V_O near the a-Al₂O₃/bixbyite-In₂O₃(001) interface, z = 4.1 Å into a-Al₂O₃ (z = 0 at interface 2), bonding neighbors: 3 Al; HISS (remark: one site in one model; shallow levels aren't counted; a nearby site is lower; a lower state of another sort isn't counted; a lower structure may be missing); stable charge across the gap of bixbyite In2O3: 2 e